Simulation summary

gaseous PCl3, name: phosphorus trichloride by ωB97M-V without VV10//ωB97X-D3(BJ) => magnitude of the dipole moment 0.58 D, mean electronic polarisability at zero frequency 10.3 Å^3
gaseous BiMe2(NHtBu) by PBE0-D3(BJ) => magnitude of the dipole moment 0.88 D, E_HOMO -6.19 eV, theoretical energy difference between the LUMO and the HOMO 5.90 eV, ZPE correction to the electronic energy 548.6 kJ/mol, standard absolute molar entropy, 298 K 480 J/(mol K), harmonic wavenumber of the most intense infrared absorption 3114 cm⁻¹
gaseous BMe2(nPr) by PBE0-D3(BJ) => magnitude of the dipole moment 0.07 D, E_HOMO -8.09 eV, theoretical energy difference between the LUMO and the HOMO 7.87 eV, ZPE correction to the electronic energy 446.7 kJ/mol, standard absolute molar entropy, 298 K 389 J/(mol K), harmonic wavenumber of the most intense infrared absorption 1328 cm⁻¹
gaseous Ti(NMe2)(OH), name: (dimethylamido)(hydroxo)titanium by ωB97M-V without VV10//ωB97X-D3(BJ) => magnitude of the dipole moment 0.99 D
an isolated pair of neutral B and La atoms, lowest electronic state found, positive if the La end is positive by scalar-relativistic r²SCAN => dipole moment μ at an interatomic distance of 1 Å 4.63 D, dipole moment μ at an interatomic distance of 1.1 Å 5.64 D, dipole moment μ at an interatomic distance of 1.2 Å 6.38 D, dipole moment μ at an interatomic distance of 1.3 Å 6.82 D, dipole moment μ at an interatomic distance of 1.4 Å 6.82 D, dipole moment μ at an interatomic distance of 1.5 Å 6.56 D
gaseous CH3SiH2CH2SiH2OH by ωB97X-D3(BJ) => permanent electric dipole moment (μ) 1.15 D
gaseous Si(NMe2)3(OCH2CF3) by PBE0-D3(BJ) => magnitude of the dipole moment 2.64 D, E_HOMO -6.15 eV, theoretical energy difference between the LUMO and the HOMO 5.85 eV, ZPE correction to the electronic energy 783.0 kJ/mol, standard absolute molar entropy, 298 K 614 J/(mol K), harmonic wavenumber of the most intense infrared absorption 1185 cm⁻¹
gaseous Hf(SiMe3)(NMe2)3 by PBE0-D3(BJ) => magnitude of the dipole moment 2.67 D, E_HOMO -5.65 eV, theoretical energy difference between the LUMO and the HOMO 5.30 eV, ZPE correction to the electronic energy 931.9 kJ/mol, standard absolute molar entropy, 298 K 681 J/(mol K), harmonic wavenumber of the most intense infrared absorption 2974 cm⁻¹
gaseous VO(NH2), name: amidooxovanadium by ωB97M-V without VV10//ωB97X-D3(BJ) => magnitude of the dipole moment 3.83 D
gaseous SiH3Cl by PBE0-D3(BJ) => magnitude of the dipole moment 1.29 D, E_HOMO -9.04 eV, theoretical energy difference between the LUMO and the HOMO 8.58 eV, ZPE correction to the electronic energy 68.4 kJ/mol, standard absolute molar entropy, 298 K 251 J/(mol K), harmonic wavenumber of the most intense infrared absorption 940 cm⁻¹
gaseous W(CO)4(CNMe), name: tetracarbonyl(methyl isocyanide)tungsten by ωB97M-V without VV10//ωB97X-D3(BJ) => magnitude of the dipole moment 7.70 D
gaseous MoCl5(SH) by PBE0-D3(BJ) => magnitude of the dipole moment 1.89 D, E_HOMO -8.39 eV, theoretical energy difference between the LUMO and the HOMO 2.99 eV, ZPE correction to the electronic energy 44.6 kJ/mol, standard absolute molar entropy, 298 K 442 J/(mol K), harmonic wavenumber of the most intense infrared absorption 392 cm⁻¹